Simulation summary

ZrTi4N6 (C2/m), temperature: 300
functional: Boltzmann equation in PET-MAD, on a structure that the potential relaxed and DFT didn't
remark: without scattering by electrons; metallic, and in good metals electrons carry most of the heat; the lattice part leaves out scattering by electrons, so may be too high
MLIP-based phonon thermal conductivity in the b direction at 300 K from Boltzmann transport theory: 6.76 W/m·K
c-axis phonon thermal conductivity κph at T = 300 K (Boltzmann transport equation, MLFF): 6.84 W/m·K

Ca4Zr3V8TcO32 (Fmm2)
functional: DFT (r2SCAN)
B0: 135 GPa

Zn2Mo3O8 (P63mc), neutral Mo vacancy, Mo-rich
functional: DFT (r2SCAN)
formation energy: 4.02 eV

Ba3RuO6 (P2_1/c), (111)-oriented surface
functional: r2SCAN+rVV10
IP: 4.56 eV

Zr2CTe (P6_3/mmc)
functional: DFT (r2SCAN)
elongation of the Wulff polyhedron: 1
particle flatness (Wulff model): 1.233
area fraction of the dominant facet family in the Wulff shape: 35 %
area-averaged γ of the equilibrium crystal shape (ECS): 1.28 J/m2
formation energy at a particle size of 5 nm: -0.864 eV per atom
sphericity Ψ of the equilibrium particle shape: 0.94

Sr2SiS4 (P2_1)
functional: r2SCAN+rVV10
formation energy from the elements: -1.84 eV per atom

barium aluminum borate difluoride (BaAl(BO3)F2) (P-62c)
functional: DFT (r2SCAN)
net spin moment: 0.00 μ_B/atom

LiHg2GaS4 (I-42m), (001)-oriented surface
functional: r2SCAN+rVV10
surface energy: 0.37 J/m2

anti-CdI2-type ditantalum carbide, (0001)-oriented surface
functional: RPBE
remark: on (0001), next to Ta
RPBE activation energy for H2* dissociation: 0.10 eV
DFT-RPBE transition state energy for dissociative chemisorption of H2: -0.30 eV
DFT-RPBE energy of side-by-side H2 dissociation products: -2.03 eV

Chevrel-phase TlMo6S8
functional: DFT (r2SCAN)
mass density: 5.82 g/cm^3
decomposition energy (negative if stable): 34 meV atom⁻¹
atomization energy per atom: 4.72 eV per atom
N(EF): 0.62 per eV per atom

La5PtSe4 (I4/mmm)
functional: hybrid DFT (HSE06)
computed band gap Eg: 0.00 eV

SrSn3Se4 (Pm)
functional: DFT (r2SCAN)
B0: 25 GPa